{"formula": "amorphous InGaZnO4 of low density (5.24 g/cm³)", "case": "O atom (neighbours Zn at 1.84 Å (which has 4 O), In at 2.09 Å (5 O), In at 2.14 Å (5 O); 2.79 Å from the defect) at an O vacancy (charge +2; the missing O was bonded to 1 Ga and 3 Zn; nearest metals Zn at 1.8 Å, Ga at 2.0 Å, Zn at 2.8 Å, Zn at 2.8 Å and In at 3.5 Å)", "xc": "r²SCAN with a full core hole", "remark": "such values missed their lab check; a learned potential made the glass; includes a lasting rearrangement of the glass", "defect-induced shift of the same atom's O K-edge onset [eV]": -0.44, "change in oxygen K-edge X-ray absorption centroid energy from that of the same atom without the defect [eV]": 0.16}